Computed values

Formula & Symmetry & Case & Theory & Remark & Result & experiment \\
\hline
MoVC$_{2}$ & P6$_{3}$/mmc & - & r2SCAN & - & lattice parameter along the a axis 2.895 Å; lattice constant c 10.84 Å; theoretical density 7.211 g/cm3; average nearest-neighbor distance ⟨d$_{NN}$⟩ 2.138 Å & - \\
GeSb2STe3 & R3m & - & r2SCAN+rVV10 & - & lattice parameter along the a axis 4.151 Å; lattice constant c 41.05 Å; theoretical density 5.944 g/cm3; average nearest-neighbor distance ⟨d$_{NN}$⟩ 2.895 Å & - \\
ScGaN$_{2}$ & Cm & - & HSE06 & - & lattice parameter along the a axis 11.39 Å; b-axis lattice constant 3.384 Å; lattice constant c 6.069 Å; theoretical density 4.751 g/cm3; average nearest-neighbor distance ⟨d$_{NN}$⟩ 1.978 Å; conventional-cell β 121.5 deg & - \\
Al3P2As & P3m1 & -0.75% uniaxial strain along [1-100] & r2SCAN & - & lattice parameter along the a axis 3.897 Å; lattice constant c 9.607 Å; theoretical density 2.848 g/cm3; average nearest-neighbor distance ⟨d$_{NN}$⟩ 2.379 Å; d$_{min}$(Al–first shell) 2.369 Å; longest center-to-vertex distance in the Al coordination polyhedron 2.452 Å & - \\
Y2O2Te & I4/mmm & at 2.5 GPa & PBEsol & - & lattice parameter along the a axis 3.861 Å; lattice constant c 12.14 Å; theoretical density 6.190 g/cm3; average nearest-neighbor distance ⟨d$_{NN}$⟩ 2.441 Å; d$_{min}$(O–first shell) 2.212 Å; longest center-to-vertex distance in the O coordination polyhedron 2.212 Å & - \\
alpha-CO & - & - & HSE06+D3 & doubtful: two programs disagree under rVV10 & lattice parameter along the a axis 5.605 Å & a = 5.64 Å (cubic) \\
BaLaAu$_{4}$ & Cmmm & - & r2SCAN & - & lattice parameter along the a axis 4.782 Å; b-axis lattice constant 8.370 Å; lattice constant c 7.941 Å; theoretical density 11.12 g/cm3; average nearest-neighbor distance ⟨d$_{NN}$⟩ 2.986 Å; mean bond length at the Ba site for 14-fold coordination 3.641 Å & - \\
In5PAsSb3 & Imm2 & at 1 GPa & HSE06 & - & lattice parameter along the a axis 4.454 Å; b-axis lattice constant 4.455 Å; lattice constant c 31.33 Å; theoretical density 5.583 g/cm3; average nearest-neighbor distance ⟨d$_{NN}$⟩ 2.707 Å; average of the 4 shortest interatomic distances from the In site 2.725 Å & - \\
LiAgTa$_{2}$O$_{6}$ & R3 & - & r2SCAN & - & lattice parameter along the a axis 5.373 Å; lattice constant c 13.85 Å; theoretical density 8.237 g/cm3; average nearest-neighbor distance ⟨d$_{NN}$⟩ 1.993 Å & - \\
Cu3Au-type Pt$_{3}$Cd & - & - & r2SCAN & - & lattice parameter along the a axis 4.004 Å; theoretical density 18.05 g/cm3; average nearest-neighbor distance ⟨d$_{NN}$⟩ 2.831 Å; d$_{min}$(Pt–first shell) 2.831 Å; longest center-to-vertex distance in the Pt coordination polyhedron 2.831 Å & a = 3.977 Å (α', ordered Cu3Au type) \\
Ti$_{3}$TaRu$_{4}$ & P4/mmm & - & r2SCAN & - & lattice parameter along the a axis 3.088 Å; lattice constant c 12.36 Å; theoretical density 10.27 g/cm3; average nearest-neighbor distance ⟨d$_{NN}$⟩ 2.665 Å & - \\
antiperovskite Sr$_{3}$NSb & - & - & r2SCAN & - & lattice parameter along the a axis 5.194 Å; theoretical density 4.723 g/cm3; average nearest-neighbor distance ⟨d$_{NN}$⟩ 2.812 Å; mean bond length at the Sr site for 2-fold coordination 2.597 Å & a = 5.173 Å (cubic antiperovskite) \\
Ta$_{2}$Nb & I4/mmm & - & PBEsol & - & lattice parameter along the a axis 3.280 Å; lattice constant c 9.828 Å; theoretical density 14.29 g/cm3; average nearest-neighbor distance ⟨d$_{NN}$⟩ 2.831 Å & - \\
BaYSe$_{2}$F & P4/mmm & ε$_{biax}$ = -2% in the (001) plane & r2SCAN & - & lattice parameter along the a axis 5.476 Å; lattice constant c 4.376 Å; theoretical density 5.101 g/cm3; average nearest-neighbor distance ⟨d$_{NN}$⟩ 2.672 Å; d$_{min}$(Y–first shell) 2.188 Å; longest center-to-vertex distance in the Y coordination polyhedron 2.188 Å & - \\
SrPdIrGe$_{2}$ & I$\bar{4}$m2 & - & PBEsol & - & lattice parameter along the a axis 4.197 Å; lattice constant c 10.74 Å; theoretical density 9.327 g/cm3; average nearest-neighbor distance ⟨d$_{NN}$⟩ 2.639 Å & - \\
MoNbS$_{2}$Se$_{2}$ & Amm2 & - & r2SCAN+D3(BJ) & - & lattice parameter along the a axis 12.54 Å; b-axis lattice constant 3.319 Å; lattice constant c 5.746 Å; theoretical density 5.707 g/cm3; average nearest-neighbor distance ⟨d$_{NN}$⟩ 2.497 Å; mean bond length at the Mo site for 6-fold coordination 2.527 Å & - \\